DFT results

Within GGA-PBE, Na3MgYSe4 in P-43m is found to have a formation enthalpy of -1.13 eV per atom.